According to SevenNet-l3i5 (machine-learned potential), Al3NPAs in P3m1 has a B0 of 81 GPa.
At the PBE+D3(BJ) level, ordered In0.5Ga0.5Te in P63mc, hexagonal shows a formation enthalpy of -0.3 eV/atom.
At the MS2 level, CoFe intermetallic in Cmmm, orthorhombic (under 8 GPa pressure) shows a magnetic moment of 2.2 μB/atom. As measured, CoFe (phase not stated) at ambient pressure has a saturation moment per atom of 2.4 μB (293 K).
According to CHGNet 0.3.0 (machine-learned potential), FeMn2CSn in P4/mmm, tetragonal (-1.5% [100] uniaxial strain) has a strain energy of 1.273 meV atom⁻¹ and a uniaxial normal stress (compression negative) of -2.268 GPa.
According to DFT (PBE), the molybdenum indium selenide Mo3InSe3 in P63/m, hexagonal (+3% [11-20] uniaxial strain) has a strain energy of 1.083 meV atom⁻¹ and a uniaxial normal stress (compression negative) of 0.528 GPa.
At the PET-MAD-S 1.6 (machine-learned potential) level, ZrTi2Zn2Sn2 intermetallic in Fmmm, orthorhombic shows a mean atomic volume of 18 A^3/atom.
According to MS2, pyrochlore La2Ti2O7 in Fd-3m (+3% biaxial strain in the (001) plane) has a calculated VBM–CBM gap of 2.9 eV. Experiment gives unstrained La2Ti2O7 (P21) an optical gap of 4.0 eV.
According to GFN1-xTB (tight binding), Al6NAs5 in P3m1, trigonal (remark: without LO-TO splitting) has a highest optical phonon frequency at Γ of 555 cm⁻¹.
At the PET-OMat-S (machine-learned potential) level, Sc2Ni2SnTe in R3m shows a frequency of the lowest Γ-point optical mode (negative values denote imaginary frequencies) of 104.5 cm⁻¹.
At the rev-vdW-DF2 level, the potassium tin bismuth fluoride KSn2BiF2 in P-6m2, hexagonal (under 2 GPa pressure) shows an average DOS within approximately ±0.2 eV of the Fermi level of 0.391 states/eV per atom.
According to DFT (PBEsol), the hafnium niobium nitride HfNbN2 in P-6m2, hexagonal (-1% [11-20] uniaxial strain) has a frequency of the lowest Γ-point optical mode (negative values denote imaginary frequencies) of 139.8 cm⁻¹.
At the MACE-MPA-0 (machine-learned potential) level, calcium digermanide in I4/mmm, tetragonal shows a formation enthalpy of -0.3 eV/atom.